## hydroxylated α-cristobalite SiO2(101) (single silanols, 4.9 OH/nm²), band of the O-H stretch of weakly hydrogen-bonded OH bonded to Si (one mode per cell) at the reacting site before the step O-HfCl3* + H → O-HfCl2* + HCl (earlier: HfCl4 binds at O-H and loses Cl as HCl), 1.6 nm² cell
rev-vdW-DF2 results
remark: not checked against measurements
integrated IR absorption intensity per cell, polarised along the surface normal: 73 km/mol